At the r2SCAN level, a S–Li defect pair (S_O–Li_i) in monoclinic HfO2 (remark: a level of S_O–Li_i may be missing) shows a metastable transition level above valence band (+4/+3) of 0.09 eV, a metastable transition level above valence band (+3/+2) of 1.46 eV and a metastable transition level above valence band (+2/+1) of 0.67 eV.